[HSE06+BSE] NaBeP (space group P-6m2), (11-20) surface, 3.7 Å film: binding energy of the lowest zero-momentum exciton = 1.168 eV